Calculated properties

LiScAlBiO6 (R3, #146) by HSE (remark: doubtful: it includes the strain energy of another functional's geometry) => energy relative to the composition-weighted average of LiSc2BiO6 and LiAl2BiO6 in their R3 forms 26.16 meV/atom